Computed values

Task: estimate the PET-OMat-S (machine-learned potential) result for Nb2Ti3V4 (P-3m1) (-1% biaxial strain in the (0001) plane).
Answer: energy relative to the unstrained cell 0.905 meV/atom and mean in-plane stress, positive in tension -0.768 GPa

Q: What does r²SCAN give for Hg2Ge2PAs3 (C2) (+1% biaxial strain in the (001) plane)?
A: The energy relative to the unstrained cell is 1.789 meV/atom and the mean in-plane stress, positive in tension is 1.227 GPa.